First-principles data

Si(100)-(2×1), with one H on each dimer atom, band of the bend of CH bonded to two C and Hf (mixed with the C-C stretch of CH bonded to two C and Hf; the 3rd highest in wavenumber of 6 such; 6 modes per cell) at the reacting site after the step Si-H* + Hf(MeCp)2Me(OMe) → Si-Hf(MeCp)2(OMe)* + CH4, 1.2 nm² cell by rev-vdW-DF2 (remark: not checked against measurements; the product may have lower forms) -> infrared intensity (per cell, field normal to the surface) 5.0 km/mol
α-cristobalite SiO2(101) with a single-silanol density of 4.9 nm⁻², band of the umbrella of CH3 bonded to In (2 modes per cell) at the reacting site after the step O-SiMe3* + InMe3 → O-InMe2* + SiMe4 (earlier: SiMe3(NMe2) binds at O-H and loses NMe2 as HNMe2), in-plane cell area of 1.6 nm² by rev-vdW-DF2 (remark: not checked against measurements; the product may have lower forms) -> infrared intensity (per cell, field normal to the surface) 0.5 km/mol